{"formula": "ScInF6", "sg": "R-3", "xc": "HSE06", "calculated E_gap [eV]": 8.37}
{"formula": "PbThTe3", "sg": "P21/m", "xc": "HSE06", "calculated E_gap [eV]": 1.12}